formula & symmetry & case & functional & remark & result \\
\hline
cobalt & P63/mmc & one-dimensional strain normal to (11-20), laterally clamped & DFT (PBEsol) & past the first instability in PBEsol & normal stress σ along the in-plane [0001] direction at the highest point of the stress-strain curve (σ > 0 in tension) 35.4 GPa; normal stress along the in-plane direction transverse to [0001] at the highest stress (tensile positive, compressive negative) 38.6 GPa; smallest cobalt–cobalt separation at maximum stress between atoms that were neighbours at zero strain 2.75 Å; longest Co–Co bond length at peak stress (bonds as defined in the unstrained crystal) 3.78 Å \\
niobium nitride & Fm-3m & one-dimensional strain normal to (100), laterally clamped & DFT (r2SCAN) & in r2SCAN the structure is unstable, or nearly so, even before it's strained & normal stress σ along the in-plane [010] direction at the highest point of the stress-strain curve (σ > 0 in tension) 18.9 GPa; normal stress along the in-plane direction transverse to [010] at the highest stress (tensile positive, compressive negative) 18.9 GPa; shortest Nb–N bond length at peak stress among bonds present in the unstrained crystal 2.21 Å; length of the longest original Nb–N bond at the stress maximum 2.54 Å \\